Calculated properties

At the DFT (PBEsol) level, Mo3Si5C8 [P3m1] shows a density of states within about 0.4 eV of the Fermi energy of 0.358 states/eV per atom. According to hybrid DFT (HSE06), MgLaIrGe2 [F222] (I-4m2 order) has a density of states within about 0.4 eV of the Fermi energy of 0.371 states/eV per atom. According to N12, Lu2Ni8ZnAu [P-4m2] has a density of states within about 0.4 eV of the Fermi energy of 0.911 states/eV per atom. At the rVV10 level, Al2B4N5P [P3m1] shows a density of states within about 0.4 eV of the Fermi energy of 0.161 states/eV per atom. According to revTPSS, Ge5Si7C4 [Pm] (at 10 GPa) has a density of states within about 0.4 eV of the Fermi energy of 0.108 states/eV per atom. At the DFT (PBEsol) level, Fe3Pd8 [C2/m] shows a density of states within about 0.4 eV of the Fermi energy of 0.864 states/eV per atom, a spin polarization around the Fermi energy of -34.74 %, a G_VRH of 72.46 GPa, a Young's modulus (Voigt–Reuss–Hill average) of 193.8 GPa, a largest atomic spin magnetic moment of 3.274 Bohr magnetons and a polycrystalline Poisson's ratio ν (Hill average) of 0.337. According to DFT (PBEsol), Hf3Co2Ni2Si5 [Pmm2] has a density of states within about 0.4 eV of the Fermi energy of 0.590 states/eV per atom. According to EV93, Co3Sn4 [C2/m] (no spin) has a density of states within about 0.4 eV of the Fermi energy of 0.988 states/eV per atom.